Computed values

SevenNet-l3i5 (machine-learned potential) gives BaPbRuGe$_2$ (I4mm, No. 107) an E$_{form}$ of -0.30 eV atom⁻¹.

r²SCAN gives MgMo$_5$Te$_8$ (F-43m, No. 216) an E$_{form}$ of 0.04 eV atom⁻¹.

LDA gives AgLiZnGeTe$_4$ (I-4, No. 82) (remark: doubtful: it includes the strain energy of another functional's geometry) an E$_{form}$ of -0.19 eV atom⁻¹.

r2SCAN+D3(BJ) gives Sc2S2Se (R-3m) an E$_{form}$ of -2.11 eV atom⁻¹.

AM05 predicts that Ti3Ga5 (Pmmm) (remark: doubtful: it includes the strain energy of another functional's geometry) has an E$_{form}$ of -0.51 eV atom⁻¹.

r²SCAN predicts that Co$_2$Si (dicobalt silicide) (P6$_3$/mmc, No. 194) has an E$_{form}$ of -0.23 eV atom⁻¹. In experiments on Co2Si (Pnma), the formation enthalpy is -114 kJ/mol (298 K).

r²SCAN gives NiRhAl$_2$ (Imm2, No. 44) an E$_{form}$ of -0.66 eV atom⁻¹.

vdW-DF2 predicts that CaPdInGe (R3m) has an E$_{form}$ of -0.45 eV atom⁻¹.

r2SCAN+rVV10 predicts that LaRhH$_6$ (R-3m, No. 166) has an E$_{form}$ of -0.55 eV atom⁻¹.

MS-B86bl predicts that Cr$_2$N (chromium heminitride) (I4$_1$/amd, No. 141) has an E$_{form}$ of -0.04 eV atom⁻¹. In the lab, Cr2N (hcp) shows a formation enthalpy of -0.38 eV/atom (298 K).

PBEsol predicts that Ni$_8$AuAgSn$_2$ (P3m1, No. 156) has an E$_{form}$ of -0.02 eV atom⁻¹.

TM predicts that Pb3SiSe (Imma) (remark: doubtful: it includes the strain energy of another functional's geometry) has an E$_{form}$ of 0.18 eV atom⁻¹.